DFT results

HfN4NbTi2 (Pmm2), neutral missing Ti atom (site 2 of 2), 32-atom cell, from the pure elements
functional: PET-OMat-S (machine-learned potential)
formation energy: 2.5 eV

HfO8SnZr2 (P-42m)
functional: DFT-LDA
remark: doubtful: it includes the strain energy of another functional's geometry
formation energy: -3.4 eV/atom

aluminium nitride (11-20) surface, 4.7 Å film
functional: PBE+D3
electron affinity: 3.3 eV
experimental value: AlN (wurtzite, P63mc): electron affinity = 1.9 eV (298 K)

ordered AlSe0.5S0.5 (P3m1), nanosheet, 4 layers
functional: r²SCAN+D3(BJ)
remark: doubtful
electron affinity: 4.1 eV

Ti6SeS5 (P-6m2)
functional: DFT (PBEsol)
lattice constant a: 3.230 Å
lattice constant c: 19.41 Å

alpha-cristobalite silicon(IV) oxide
functional: DFT (PBEsol)
calculated band gap: 5.5 eV
experimental value: SiO2 (phase not stated): band gap = 9.0 eV (indirect)

BFeNi (Ima2)
functional: MACE-MPA-0 (machine-learned potential)
bulk modulus: 235 GPa

TaMoN2 (P-3m1), (10-10) surface, 5.0 Å film
functional: DFT (PBE)
surface energy: 1.8 J/m2